Simulation summary

Formula	Symmetry	Case	Theory	Electron ⟨v⟩ over the first 50 nm travelled at F = 100 kV/cm [10⁷ cm/s]	Electron mobility parallel to the electric field (Monte Carlo) [cm2/V·s]
Zn3Al2SeS5	R3	bands: hse06, direction: fastest, kelvin: 300, field: 100, length: 50	ensemble Monte Carlo (on r²SCAN's valleys corrected by HSE06)	1.68	320